Computed values

the aqueous reaction H2O2 + SiH2(OH)(SiH2PH2) → H2O + SiH2(OH)(OSiH2PH2) (undissociated molecules at 1 mol/L in pure water, no explicit solvent) was studied in ωB97M-V/SMD//B3LYP-D4 (remark: checked against only a few measurements), where its ΔG of reaction (25 °C) equals -535.8 kJ mol⁻¹ and its ΔE_elec of reaction equals -554.1 kJ mol⁻¹. Within ωB97M-V/SMD//B3LYP-D4, the aqueous-phase reaction between HF and Si(SiH3)3(SiH2OH) forming SiH2F(OH) and SiH(SiH3)3 (pure water as a continuum only, non-dissociated solutes at 1 mol/L) (remark: checked against only a few measurements; the continuum hydrates HF too weakly) is found to have a ΔG of reaction (25 °C) of -138.2 kJ mol⁻¹ and a ΔE_elec of reaction of -127.9 kJ mol⁻¹. the process H2O2 + Ge(OH)3(OGe(OH)3) → Ge(OH)3(OOH) + Ge(OH)4 in the aqueous phase (pure water as a continuum only, non-dissociated solutes at 1 mol/L) was studied in r2SCAN-D4/SMD//B3LYP-D4 (remark: checked against only a few measurements), where its ΔG of reaction (25 °C) equals 10.6 kJ mol⁻¹. Within r2SCAN-D4/SMD//B3LYP-D4, the process HCl + Si(OH)3(OB(OH)2) → BCl(OH)2 + Si(OH)4 in the aqueous phase (pure water as a continuum only, non-dissociated solutes at 1 mol/L) (remark: checked against only a few measurements) is found to have a ΔG of reaction (25 °C) of 23.7 kJ mol⁻¹. Within r2SCAN-D4/SMD//B3LYP-D4, the aqueous reaction CH3C(O)OOH + GeH(GeH3)2(SiH3) → CH3COOH + GeH(GeH3)2(OSiH3) (undissociated molecules at 1 mol/L in pure water, no explicit solvent) (remark: checked against only a few measurements) is found to have a ΔG of reaction (25 °C) of -398.6 kJ mol⁻¹. the aqueous reaction HCl + GaCl2(NH2)(H2O) → NH3 + GaCl3(H2O) (undissociated molecules at 1 mol/L in pure water, no explicit solvent) was studied in r2SCAN-D4/SMD//B3LYP-D4 (remark: checked against only a few measurements), where its ΔG of reaction (25 °C) equals -6.1 kJ mol⁻¹. the aqueous-phase reaction between HF and SiH2(OH)(GeH3) forming SiH2F(OH) and GeH4 (pure water as a continuum only, non-dissociated solutes at 1 mol/L) was studied in ωB97M-V/C-PCM//B3LYP-D4 (remark: checked against only a few measurements), where its ΔG of reaction (25 °C) equals -137.8 kJ mol⁻¹. Within LC-ωPBE-D3(BJ)/SMD//B3LYP-D4, the aqueous-phase reaction between H3PO4 and Si(OH)3(OBF2) forming P(O)(OH)2(OBF2) and Si(OH)4 (pure water as a continuum only, non-dissociated solutes at 1 mol/L) (remark: checked against only a few measurements) is found to have a ΔG of reaction (25 °C) of 18.6 kJ mol⁻¹. Within r2SCAN-D4/SMD//B3LYP-D4, the aqueous reaction NH3 + Ge(OH)3(OSiH3) → SiH3(OH) + Ge(OH)3(NH2) (undissociated molecules at 1 mol/L in pure water, no explicit solvent) (remark: checked against only a few measurements) is found to have a ΔG of reaction (25 °C) of 25.6 kJ mol⁻¹.